- trigonal ScRbGeCl6 [P312], under biaxial strain of -2.25% in the (10-10) plane: r2SCAN (remark: without LO-TO splitting) maximum zone-center phonon frequency (no LO-TO splitting) 307 cm-1
- rhombohedral AuRb2F [R-3m]: r2SCAN (remark: without LO-TO splitting) maximum zone-center phonon frequency (no LO-TO splitting) 165 cm-1
- tetragonal AlMgBa [I4/mmm], under uniaxial strain of +1% in the [110] direction: HSE06 (remark: without LO-TO splitting) maximum zone-center phonon frequency (no LO-TO splitting) 283 cm-1
- tetragonal ZnIr2Ca2Si [P4mm]: PBEsol (remark: without LO-TO splitting) maximum zone-center phonon frequency (no LO-TO splitting) 363 cm-1
- orthorhombic SBr [Aea2], under an applied pressure of 4 GPa: r2SCAN+D3(BJ) (remark: without LO-TO splitting) maximum zone-center phonon frequency (no LO-TO splitting) 560 cm-1
- orthorhombic ZrMg2O4 [Pbam]: PET-MAD-S 1.6 (machine-learned potential) (remark: without LO-TO splitting) maximum zone-center phonon frequency (no LO-TO splitting) 725 cm-1
- monoclinic PbCO2Cl [C2/m], under biaxial strain of -2% in the (010) plane: PBEsol (remark: without LO-TO splitting) maximum zone-center phonon frequency (no LO-TO splitting) 1627 cm-1
- Hf3N [R-3c]: PET-MAD-S 1.6 (machine-learned potential) (remark: without LO-TO splitting) maximum zone-center phonon frequency (no LO-TO splitting) 522 cm-1